- Al1 Au1 Se2 in No. 31, -2.4% uniaxial strain along [100]: PBE+D3(BJ) longest distance from Se to its first shell of neighbours 2.614 Å, mean transverse strain 1.194 %
- Ge2 Se1 Sn2 Te3 in No. 6, -1.5% uniaxial strain along [100]: rev-vdW-DF2 longest distance from Se to its first shell of neighbours 2.842 Å, mean transverse strain 0.482 %
- Sb4 Se1 Te5 in No. 1: r2SCAN+D3(BJ) longest distance from Se to its first shell of neighbours 2.854 Å
- Mo4 S3 Se4 Te1 in No. 8, +1.6% uniaxial strain along [010]: r2SCAN+D3(BJ) longest distance from Se to its first shell of neighbours 2.539 Å, mean transverse strain -0.320 %
- Pb4 S2 Se1 Te1 in No. 65, +2% uniaxial strain along [010]: DFT (PBEsol) longest distance from Se to its first shell of neighbours 3.057 Å, mean transverse strain -0.137 %
- ZrSnS2Se2 in C2, +3% uniaxial strain along [010]: DFT (PBE) longest distance from Se to its first shell of neighbours 2.568 Å, mean transverse strain -1.740 %
- Ge3 Pb1 Se4 in No. 8, -2% biaxial strain in the (010) plane: DFT (PBEsol) longest distance from Se to its first shell of neighbours 3.029 Å, strain normal to the (010) plane 1.097 %
- Pb1 Se8 Ta2 Ti1 in No. 8, +2.4% biaxial strain in the (001) plane: DFT (PBEsol) longest distance from Se to its first shell of neighbours 2.682 Å, strain normal to the (001) plane -1.875 %
- Fe2 Se1 Te1 in No. 59, -0.8% uniaxial strain along [001]: DFT (PBEsol) longest distance from Se to its first shell of neighbours 2.505 Å, mean transverse strain 0.189 %
- alpha-germanium selenide: r2SCAN+rVV10 longest distance from Se to its first shell of neighbours 2.562 Å
- Al2 Ga1 In1 Se6 in No. 8, -1.2% biaxial strain in the (001) plane: DFT (r2SCAN) longest distance from Se to its first shell of neighbours 2.636 Å, strain normal to the (001) plane 0.349 %
- copper diselenide in No. 58, -0.8% biaxial strain in the (001) plane: DFT (PBEsol) longest distance from Se to its first shell of neighbours 2.524 Å, strain normal to the (001) plane 0.950 %